Computed values

1. Ir(111), with a quarter layer of O in fcc hollows (2×2), surface Ir atom (bonded to H and 9 Ir; 1.2 Å below the adsorbate-free surface's top heavy atom; one of 2 alike) beside intact adsorbed ZrCp(NMe2)3, coverage 0.98 per nm²: PBEsol ΔSCF on r²SCAN+rVV10 geometries (remark: its lab check passed, but had no case like this) core-level Ir 4f7/2 binding energy (from the Fermi level, calibrated to one measured line) 60.38 eV, core-level Ir 4f7/2 binding-energy shift (relative to the substrate's own line) -0.43 eV